Simulation summary

r²SCAN with HSE06 band edges gives S on Zn's site in wurtzite ZnS [P63mc] a (2+/+) level relative to the valence band maximum of 0.21 eV, a (2+/+) level's depth below the conduction band minimum of 3.22 eV, a (+/0) level relative to the valence band maximum of 0.65 eV, a (+/0) level's depth below the conduction band minimum of 2.79 eV, a (0/−) level relative to the valence band maximum of 1.95 eV and a (0/−) level's depth below the conduction band minimum of 1.48 eV.
r²SCAN+rVV10 with HSE06 band edges predicts that a Se-site vacancy in ordered CdSe0.25S0.75 [R3m, rhombohedral] (in the growth that favours it most) (remark: further charges may be stable) has a defect formation energy at the valence band maximum (q = +2) of -0.40 eV, a defect formation energy at the valence band maximum (q = +1) of 0.76 eV and a defect formation energy at the valence band maximum (q = 0) of 0.94 eV.